crystal & space group & case & method & remark & net spin magnetic moment per cell [μB] \\
\hline
ScTi5Co6 & C2/m, monoclinic & point defect Hf_Ti (site 2 of 3), 1 in every 10 substituted & GGA-PBEsol & doubtful: two programs disagree under PBEsol & 7.074 \\